Calculated properties

fourth intermediate in the aqueous cleavage of the Si-N bond of Si(NH2)2(OH)-NHSiH3 (a cluster model of silicon nitride) by F⁻ with NH4⁺, 3 further explicit waters, etchant at 1 mol/L, its parts already together, associative path; at this point: adduct by B3LYP-D4/C-PCM -> silicon–nitrogen separation along the bond to the leaving group 1.978 Å, new Si–F bond length 1.664 Å, ∠(new ligand–central atom–leaving group) 86 °
third intermediate in the aqueous cleavage of the Si-N bond of SiH(NH2)2-NHSiH3 (a cluster model of hydrogen-rich nitride or polysilazane) by H3PO4, 3 further explicit waters, etchant at 1 mol/L, associative path; at this point: adduct by B3LYP-D4/C-PCM -> silicon–nitrogen separation along the bond to the leaving group 1.832 Å
the third transition state in the aqueous cleavage of the Si-N bond of Si(NHSiH3)(NH2)2-NH2 (a cluster model of silicon nitride) by OH⁻, 3 further explicit waters, etchant at 1 mol/L, associative path; at this point: Si-N breaks by B3LYP-D4/C-PCM -> silicon–nitrogen separation along the bond to the leaving group 2.447 Å, imaginary-mode frequency ν_i (magnitude) 122 cm^-1
transition state of the gas-phase reaction Si(CH3)3(N(CH3)2) + SiH(OSiH3)3 → Si(CH3)3(Si(OSiH3)3) + HN(CH3)2, singlet path; second reactant: a molecular model of a hydride; surface modeled: silica by ωB97X-D3(BJ) -> breaking Si–N bond length 1.91 Å, Mayer bond order (MBO) of the Si–N bond being broken 0.69, breaking H–Si bond length 2.38 Å, Mayer bond order (MBO) of the H–Si bond being broken 0.18, Si–Si distance of the bond being formed 3.02 Å, Mayer BO (Si-Si, forming) 0.36
fourth intermediate in the aqueous cleavage of the Si-N bond of Si(NH2)F2-NH2 (a cluster model of silicon nitride) by HF, 3 further explicit waters, etchant at 1 mol/L, associative path; at this point: adduct by B3LYP-D4/C-PCM -> silicon–nitrogen separation along the bond to the leaving group 1.942 Å, new Si–O bond length 1.738 Å, ∠(new ligand–central atom–leaving group) 92 °
gas-phase reaction Si(CH3)3(NHSi(CH3)3) + cyclo[OSiH2OSiH2] → Si(CH3)3(NHSiH2OSiH2OSi(CH3)3), second reactant: a molecular model of a siloxane ring of two Si; surface modeled: silica by ωB97X-D3(BJ) -> distance in the product between the formerly bonded Si and N atoms 5.20 Å, Si–N Mayer bond order in the product (broken bond) 0.00, interatomic distance R(Si-O) of the newly created bond in the product 1.66 Å, Mayer bond order of the new Si-O bond in the product 1.03, interatomic distance R(Si-N) of the newly created bond in the product 1.71 Å, Mayer bond order of the new Si-N bond in the product 1.16
second transition state in the aqueous cleavage of the Si-N bond of Si(NH2)3-N(SiH3)2 (a cluster model of silicon nitride) by F⁻ with NH4⁺, 3 further explicit waters, etchant at 1 mol/L, its parts already together, associative path; at this point: H transfer by B3LYP-D4/C-PCM -> silicon–nitrogen separation along the bond to the leaving group 1.775 Å, imaginary-mode frequency ν_i (magnitude) 644 cm^-1
second intermediate in the aqueous cleavage of the Si-N bond of Si(NH2)3-N(SiH3)2 (a cluster model of silicon nitride) by F⁻ with NH4⁺, 3 further explicit waters, etchant at 1 mol/L, its parts already together, associative path; at this point: adduct by B3LYP-D4/C-PCM -> silicon–nitrogen separation along the bond to the leaving group 1.764 Å, new Si–O bond length 1.647 Å, ∠(new ligand–central atom–leaving group) 114 °